Compound; System; Method; Remark; Result
aqueous conversion of [In(NH3)3(H2O)3]³⁺ (octahedral, singlet) to [In(NH3)3(H2O)4]³⁺ (pentagonal bipyramidal, singlet); water in the balanced reaction taken as liquid; LC-ωPBE-D3(BJ)/SMD//B3LYP-D4 with no outer waters; not checked against measurements; standard Gibbs energy change (ΔG°, 25 °C) 27.9 kJ mol⁻¹
mono-Cl-terminated Si(100)-(2×1) (one Cl bonded to each dimer atom); "etch step (*O)2(*SiCl)SiCl + HCl(g) → (*O)2SiCl2 + *SiHCl (HCl breaking the Si-Si dimer bond; O inserted in two of its back bonds), 1.18 nm^2 surface supercell"; rev-vdW-DF2//r2SCAN+rVV10; r2SCAN+rVV10 missed its lab check on barriers; "activation energy from the adsorbed state 1.68 eV; ΔE_TS (relative to the separated reactants) 1.56 eV; transition-state energy relative to the final state, E_TS − E_FS 2.19 eV; effective barrier, defined as the largest rise from any state to a later state 1.68 eV"
reconstructed, initially clean β-Ga2O3(010) slab with 2 Br substituted for each of 2.9 O atoms per nm²; reaction O(surface) + 2 HBr(g) → 2 Br(surface) + H2O(g), 1.37 nm^2 surface supercell; HSE06//r2SCAN+rVV10; "not checked against measurements; a rebuilt layer, which a real surface needn't reach"; "average reaction energy from zero to this coverage -2.35 eV; mean energy change of the reaction on going from 0.7 nm⁻² to this coverage -2.10 eV"
electron-induced fragmentation of gas-phase TaS into S⁺, a neutral tantalum atom and 2 outgoing electrons; -; r2SCAN-D4//ωB97X-D3(BJ); "not checked against measurements; includes a large, rough spin-orbit shift; a ground state's spin is unsure; an atom's spin-orbit lowering may be too small"; E_th (thermochemical, 0 K) 15.93 eV
a-InGaZnO4 cooled at a rate of 270 × 10¹² K/s; "O atom (bonded to 1 Ga and 3 Zn; 2.72 Å from the defect) at an O vacancy holding one H (charge +1; as H on metal; the missing O was bonded to 2 In and 2 Zn; nearest metals Zn at 1.8 Å, Zn at 1.8 Å, In at 2.6 Å, In at 2.7 Å and Ga at 2.8 Å)"; HSE06 on r2SCAN geometries; "such values missed their lab check; a learned potential made the glass; the sign means little, as η is near 1"; ¹⁷O quadrupolar coupling constant C_Q -2.99 MHz
gas-phase reaction HfF(OMe)3 → HfF(OMe)2 + OMe; -; a collision-limit estimate on CCSD(T)//PBE0-D3(BJ); not checked against measurements; "maximum possible log10 k∞ at 200 °C, k∞ in s⁻¹ -35.4; maximum possible log10 k∞ at 300 °C, k∞ in s⁻¹ -25.7; maximum possible log10 k∞ at 400 °C, k∞ in s⁻¹ -18.8"
single gas-phase pair of neutral Ga and In atoms; zero of energy at infinitely separated atoms, lowest electronic state obtained; scalar-relativistic Hartree-Fock; not checked against measurements; "energy relative to the separated atoms at R = 0.3 Å 9366.4 eV; energy relative to the separated atoms at R = 0.35 Å 6275.8 eV; energy relative to the separated atoms at R = 0.4 Å 4408.6 eV; energy relative to the separated atoms at R = 0.45 Å 3154.1 eV; energy relative to the separated atoms at R = 0.5 Å 2241.3 eV; energy relative to the separated atoms at R = 0.6 Å 1208.8 eV"
Ru(cyclo[C(CH(CH3)2)CHCHC(CH2)CHCH])(chd) adsorbed on Ru(0001); chd: 1,3-cyclohexadiene; rev-vdW-DF2; this method missed its lab check; formation energy w.r.t. Ru(s) + CH4(g) + H2(g) 11.84 eV